| Crystal | Space group | Functional | Remark | InGa5Se5S–InAl5Se5S mixing energy (Cm endmembers as reference) [meV per atom] |
|---|---|---|---|---|
| InAl3Ga2Se5S | Cm | r2SCAN-L | doubtful: it includes the strain energy of another functional's geometry | -20.09 |